We ran scalar-relativistic r²SCAN on the fluorine–mercury neutral-atom pair in isolation (lowest electronic state found, relative to the separate atoms) (remark: not checked against measurements) and found that its E<sub>int</sub> at R = 0.25 Å is 6956.8 eV, its E<sub>int</sub> at R = 0.3 Å is 4473.8 eV, its E<sub>int</sub> at R = 0.35 Å is 3006.3 eV, its E<sub>int</sub> at R = 0.4 Å is 2102.4 eV, its E<sub>int</sub> at R = 0.45 Å is 1511.0 eV and its E<sub>int</sub> at R = 0.5 Å is 1103.8 eV.

When OH adsorbed on bare Si0.5Ge0.5(100), with buckled dimers (p(2×2)) (coverage 0.82 per nm², intact) is calculated with r²SCAN+rVV10 (remark: this method missed its lab check; one random arrangement of the alloy), the adsorbate binding energy E<sub>b</sub> (more negative = stronger binding) is -4.38 eV.

When the aqueous cleavage of the Si-O bond of SiH-O at a corner of the cage Si4O6, whose other corners bear H (a cluster model of hydrogen silsesquioxane) by OH⁻ (3 further explicit waters, etchant at 1 mol/L, associative path) is calculated with PBE0-D3(BJ)/SMD//B3LYP-D4 (remark: this method missed its lab check; no saddle was found, so a constrained structure stands in for it), the ΔG of TS1 for Si-O bond formation at 25 °C with respect to the separate reactants is 44.9 kJ mol⁻¹.

We ran DFT-r2SCAN on an In atom (bonded to 6 O; 3.60 Å from the defect) at interstitial H (charge -1; as a hydroxyl; nearest metals In at 2.5 Å, In at 2.7 Å, In at 2.7 Å, In at 2.7 Å and In at 2.8 Å) in In-Ga-O in the amorphous phase (In:Ga at. ratio 3:1) (remark: such values missed their lab check, which had only other elements; a learned potential made the glass; it may ionize in a larger cell; metals trap two of the electrons, and in HSE06 such forms are almost never as stable as charge +1) and found that its C_Q (e²qQ/h) of ¹¹⁵In is -182 MHz and its asymmetry parameter η of the electric field gradient tensor is 0.87.